First-principles data

V₂SiO₅ in Fddd / r²SCAN+U / ΔEf -2.75 eV/atom
LiCa4InAs4 in P21 / r²SCAN / ΔEf -1.20 eV/atom
SnAlNb₅Ta in Pmm2 / r²SCAN / ΔEf -0.20 eV/atom
B₉C₂N₉ in R3m / r²SCAN / ΔEf -1.15 eV/atom